Simulation summary

Compound	Symmetry	Case	Method	Result
MoSi2	I4/mmm	cleavage through a sheet of Fe on Mo sites in the (001) plane, C11b structure, Fe sheet of 2.44 nm⁻² or 1 per 4 primitive surface cells, uncharged cell, fracture plane between atomic layers spaced 1.33 Å, Si outermost on each face, relaxed cleaved surface carrying the Fe	r²SCAN	net Bader charge of iron -0.34 e; d_min(Fe-Si) 2.308 Å; vertical position of Fe with respect to the outermost host atom (positive outward) -1.49 Å; μ(Fe) 1.42 μB
ScAl	Pm-3m	Fe migration by the vacancy mechanism, on Al's site, paired with a vacancy of Al	r²SCAN	net atomic charge of Fe from Bader analysis, lowest-energy state -1.72 e; magnetic moment of Fe in the lowest-energy state 2.01 μB; relaxation volume Ω_rel of the lowest-energy state -8.8 Å^3; closest Fe-Sc contact in the lowest-energy structure 2.77 Å; closest Fe-Al contact in the lowest-energy structure 3.15 Å